Simulation summary

A Ge-on-Sb substitution in TiCu2Sb [P4/mmm] (1 in 8) was studied in PBEsol+DMFT, where its maximum PM-phase persistent d-shell moment equals 0.198 μB and its largest instantaneous d-electron local moment equals 1.703 μB. Within PBEsol+DMFT, Co [Fm-3m] is found to have a maximum PM-phase persistent d-shell moment of 0.738 μB and a largest instantaneous d-electron local moment of 1.615 μB. Cu substituting for Co in IrCoZn [I4mm] (1 in 9) was studied in PBEsol+DMFT, where its maximum PM-phase persistent d-shell moment equals 0.490 μB and its largest instantaneous d-electron local moment equals 1.493 μB. Within PBEsol+DMFT, Mn3Fe5 [Pmm2] is found to have a maximum PM-phase persistent d-shell moment of 0.337 μB, a largest instantaneous d-electron local moment of 2.055 μB and a mass enhancement m*/m of 1.505.